{"compound": "6H-BaRuO₃", "space_group": "No. 194", "system": "Au on the Ru site (site 2 of 2), 1 in every 6 substituted", "method": "vdW-DF2", "remark": "doubtful: it includes the strain energy of another functional's geometry", "substitution energy [eV]": 3.30}